Simulation summary

In the lab, the (001) surface of Au (Fm-3m) shows a work function of 5.47 eV (fcc, single crystal, (001) face). At the GGA-PBE level, the Au (0 0 1) surface (t_film = 12.2 Å) shows a work function of 5.17 eV.

At the WC level, P substituting for Ge in Pb2CGe (space group P-4m2) (12.5% P) shows a density of states within about 0.4 eV of the Fermi level of 0.288 states/eV per atom.